compound  space group  system  method  effective mass of electrons [m_e]
Li2TaNbO6  C2  -0.75% biaxial strain in the (001) plane  PBE  2.30